{"formula": "strontium lanthanum silver telluride SrLaAgTe3", "sg": "Cmcm", "xc": "r2SCAN+rVV10", "E_f [eV/atom]": -1.49}
{"formula": "yttrium actinium iron oxide YAcFe2O6", "sg": "Cm", "xc": "HSE06 hybrid DFT", "calculated bandgap energy [eV]": 3.59}
{"formula": "magnesium zinc iridium oxide MgZn2IrO6", "sg": "R3", "xc": "r2SCAN meta-GGA", "E above hull [meV/atom]": 53, "cohesive energy per atom [eV/atom]": 4.39, "ρ [g/cm³]": 7.02, "ΔE_f with SOC [eV/atom]": -1.516}
{"formula": "C4H2Ag2O4", "sg": "P21/c", "xc": "r2SCAN+rVV10", "splitting of the top two valence bands [eV]": 0.00}